{"formula": "TiNi4Ga", "sg": "Cmmm, orthorhombic", "xc": "r2SCAN", "density of states within about 0.2 eV of the Fermi level [states/eV per atom]": 0.751, "Drude plasma energy (mean over directions) [eV]": 4.385, "resistivity times mean free path, ρλ (mean over directions) [10⁻¹⁶ Ω m²]": 9.300}
{"formula": "CoGe2", "sg": "Pnnm", "xc": "r2SCAN", "density of states within about 0.2 eV of the Fermi level [states/eV per atom]": 0.411, "Drude plasma energy (mean over directions) [eV]": 4.683, "resistivity times mean free path, ρλ (mean over directions) [10⁻¹⁶ Ω m²]": 13.35, "energy relative to the I4/mcm structure [meV/atom]": 21.36}